InSnBi (No. 62); r2SCAN+rVV10; plasma energy along the a direction: 5.90 eV; plasma frequency along the b axis: 6.67 eV; plasma frequency along the c axis: 5.40 eV; free-carrier plasma frequency along the direction where it is highest: 6.67 eV
CrB-type yttrium monosilicide; r2SCAN+rVV10; plasma energy along the a direction: 2.10 eV; plasma frequency along the b axis: 2.85 eV; plasma frequency along the c axis: 5.66 eV; free-carrier plasma frequency along the direction where it is highest: 5.66 eV
Sc5Bi4Te (No. 87); r2SCAN+rVV10; plasma energy along the a direction: 3.00 eV; plasma frequency along the b axis: 3.00 eV; plasma frequency along the c axis: 3.04 eV; free-carrier plasma frequency along the direction where it is highest: 3.04 eV
Ga3Se4 (P-43m); r2SCAN+rVV10; plasma energy along the a direction: 3.58 eV; plasma frequency along the b axis: 3.58 eV; plasma frequency along the c axis: 3.58 eV; free-carrier plasma frequency along the direction where it is highest: 3.58 eV
NiAs-type NiTe (P63/mmc); r2SCAN+rVV10; plasma energy along the a direction: 5.28 eV; plasma frequency along the b axis: 5.28 eV; plasma frequency along the c axis: 6.45 eV; free-carrier plasma frequency along the direction where it is highest: 6.45 eV
NaNb2O4 (No. 57); r²SCAN; plasma energy along the a direction: 1.31 eV; plasma frequency along the b axis: 0.11 eV; plasma frequency along the c axis: 1.32 eV
Na6GaGe2 (No. 166); r2SCAN+rVV10; plasma energy along the a direction: 1.83 eV; plasma frequency along the b axis: 1.83 eV; plasma frequency along the c axis: 4.40 eV; free-carrier plasma frequency along the direction where it is highest: 4.40 eV
L10 PdPt; r2SCAN+rVV10; plasma energy along the a direction: 7.63 eV; plasma frequency along the b axis: 7.63 eV; plasma frequency along the c axis: 7.28 eV; free-carrier plasma frequency along the direction where it is highest: 7.63 eV
Nb3C2 (Fddd); r2SCAN+rVV10; plasma energy along the a direction: 2.72 eV; plasma frequency along the b axis: 3.22 eV; plasma frequency along the c axis: 2.20 eV; free-carrier plasma frequency along the direction where it is highest: 3.22 eV
TlHf3S6 (P-3m1); r²SCAN; plasma energy along the a direction: 2.90 eV; plasma frequency along the b axis: 2.90 eV; plasma frequency along the c axis: 0.17 eV
Sr4Se3 (No. 166); r2SCAN+rVV10; plasma energy along the a direction: 1.29 eV; plasma frequency along the b axis: 1.29 eV; plasma frequency along the c axis: 0.51 eV; free-carrier plasma frequency along the direction where it is highest: 1.29 eV
Nb2PdSe6 (C2/m); r2SCAN+rVV10; plasma energy along the a direction: 0.45 eV; plasma frequency along the b axis: 2.92 eV; plasma frequency along the c axis: 1.01 eV; free-carrier plasma frequency along the direction where it is highest: 2.92 eV
HgZrS2 (No. 12); r2SCAN+rVV10; plasma energy along the a direction: 0.88 eV; plasma frequency along the b axis: 1.96 eV; plasma frequency along the c axis: 2.83 eV; free-carrier plasma frequency along the direction where it is highest: 2.84 eV
Hf2CSe (P63/mmc); r2SCAN+rVV10; plasma energy along the a direction: 3.48 eV; plasma frequency along the b axis: 3.48 eV; plasma frequency along the c axis: 2.72 eV; free-carrier plasma frequency along the direction where it is highest: 3.48 eV